First-principles data

hexagonal ZrCuAuAl [P-6m2, #187] | r2SCAN | volume 16.9 Å³ per atom
tetragonal LaAu2Ge2 [P4/nmm, #129] | r2SCAN | DOS(E_F) 0.30 per eV per atom